Calculated properties

* trigonal ordered GeS₀.₅Se₀.₅ (P3m1, no. 156), antimony on the selenium site (SbSe), 1 in 9: HSE06 (remark: doubtful: it includes the strain energy of another functional's geometry) energy of substitution 1.05 eV
* monoclinic C₅NbZr₅ (C2/m, no. 12), sodium on the zirconium site (NaZr) (site 1 of 3), 1 in 15: PBEsol (remark: doubtful: it relaxed to a cell whose proportions differ from the given one's by over 8%) energy of substitution 3.87 eV
* monoclinic ordered Ga₀.₃₇₅Al₀.₆₂₅As (Pm, no. 6), silicon on the aluminum site (SiAl) (site 2 of 5), 1 in 10: PET-OMAD-S (machine-learned potential) energy of substitution 0.94 eV
* RaBiO2I (Cmcm), Te substituting for I, 1 in 8: SOGGA (remark: doubtful: it includes the strain energy of another functional's geometry) energy of substitution 2.57 eV